PET-OMat-S (machine-learned potential) predicts that ordered Mo0.5W0.5O3 [P4mm, tetragonal] (remark: doubtful: the cell and its end members may not have kept one structure) has a formation energy referenced to the P4/nmm phases of WO3 and MoO3 of 8.452 meV/atom.